Calculated properties

We ran DFT-r2SCAN on ScPt2Au in P4/mmm, #123 and found that its N(EF) with SOC is 0.08 per eV per atom.
We ran DFT-r2SCAN on BaMgAu in P-62m, #189 and found that its N(EF) with SOC is 0.73 per eV per atom.
We ran DFT-r2SCAN on Cu3Au-type Pt3In and found that its N(EF) with SOC is 0.70 per eV per atom.
We ran r2SCAN+U on MnIn2SbO8 in Cmmm and found that its N(EF) with SOC is 0.17 per eV per atom.
We ran DFT-r2SCAN on MoRh4Pt7 in P-1 and found that its N(EF) with SOC is 1.26 per eV per atom.
We ran DFT-r2SCAN on Zr3AuAl3Si2 in P-62m, #189 and found that its N(EF) with SOC is 0.56 per eV per atom.
We ran DFT-r2SCAN on NbNi7Pt4 in P-1, #2 and found that its N(EF) with SOC is 0.88 per eV per atom and its spin-orbit-corrected cohesive energy E_coh is 5.10 eV/atom.
We ran DFT-r2SCAN on NiIr2 in P-3m1 and found that its N(EF) with SOC is 1.09 per eV per atom and its spin-orbit-corrected cohesive energy E_coh is 5.76 eV/atom.
When Hf2ZrCo4Si4 in Immm is calculated with DFT-r2SCAN, the N(EF) with SOC is 0.43 per eV per atom and the spin-orbit-corrected cohesive energy E_coh is 5.74 eV/atom.
When La5IrGe2 in Pbam, #55 is calculated with DFT-r2SCAN, the N(EF) with SOC is 0.70 per eV per atom.
We ran r2SCAN+rVV10 on Zr4Te5Se in C2/m and found that its N(EF) with SOC is 0.32 per eV per atom.
We ran DFT-r2SCAN on Ta4NiGa in P4/mcc, #124 and found that its N(EF) with SOC is 0.49 per eV per atom.